Calculated properties

formula & symmetry & system & functional & distance between the B-As neighbours that the load stretches most (at 27.5% tensile strain) [Å] & distance between the B-As neighbours that the load stretches most (at 30% tensile strain) [Å] \\
\hline
BAs & F4̄3m & under [110] uniaxial tensile stress & r2SCAN meta-GGA & 2.395 & 2.424 \\